Calculated properties

Within r2SCAN, Mg4Zr5 (P6_3/mmc, No. 194) is found to have a ΔEf of 0.0 eV atom⁻¹.
KBaScWO6 (P4/nmm) was studied in r2SCAN, where its ΔEf equals -3.0 eV atom⁻¹.
Within r2SCAN, AlZr3Si2Se3 (Pmm2, No. 25) is found to have a ΔEf of -1.2 eV atom⁻¹.
GaCr2RhO6 (C2/c, No. 15) was studied in HSE06, where its ΔEf equals -1.9 eV atom⁻¹.